Calculations on a C atom (in C2H6N; bonded to 3 H and N; one of 2 alike) of reacted Ta(NMe2)5 (split into C8H24N4Ta (on Ru) and C2H6N (on Ru)) on bare Ru(0001) (coverage 0.99 per nm²) with r2SCAN ΔSCF on r2SCAN+rVV10 geometries (remark: not checked against measurements; other products may be lower) yield a ΔBE(C 1s) vs. C bonded to 3 H and N in Ta(NMe2)5(g), after adding the work function Φ of the adsorbate-free surface of -0.19 eV, an initial-state part of the C 1s shift (relative to C bonded to 3 H and N in gaseous Ta(NMe2)5, after adding the adsorbate-free surface's work function) of 2.24 eV and a final-state (screening) part of the C 1s shift (relative to C bonded to 3 H and N in gaseous Ta(NMe2)5, after adding the adsorbate-free surface's work function) of -2.43 eV.